DFT results

With hybrid DFT (HSE06), we obtain for Ga<sub>2</sub>InS<sub>3</sub> in Cm a mean atomic volume of 26.1 Å³/atom. Calculations on TaBr<sub>2</sub>F<sub>2</sub> in Cmmm with r²SCAN+rVV10 yield a mean atomic volume of 21.2 Å³/atom. With DFT (r2SCAN), we obtain for RuTcTi<sub>2</sub> in P4/mmm a mean atomic volume of 14.6 Å³/atom. With r²SCAN+rVV10, we obtain for Sc<sub>2</sub>YSe<sub>3</sub>Cl<sub>3</sub> in P-1 a mean atomic volume of 25.9 Å³/atom.